DFT results

When trivanadium tetrasulfide (V3S4) (P63/m) is calculated with r2SCAN, the largest atomic moment is 1.71 μB, the magnetisation is 0.00 T, the size of the spin polarisation at Fermi level is 0.0 % and the lead of parallel spins over the best other order is -119 meV per magnetic atom.